trigonal B2NP in P3m1 by MACE-MPA-0 (machine-learned potential) → average volume per atom 9.1 Å^3/atom
tetragonal InAl2P2As in I-4m2, biaxially strained by -4.5% in the (110) plane by GFN1-xTB (tight binding) → average volume per atom 21.9 Å^3/atom
tetragonal TiZrSn2Sb2 in P4mm by r²SCAN+D3(BJ)-ATM → average volume per atom 22.6 Å^3/atom
orthorhombic ordered Cd0.5Mg0.5S in Pmn21 by DFT (PBEsol) → average volume per atom 23.6 Å^3/atom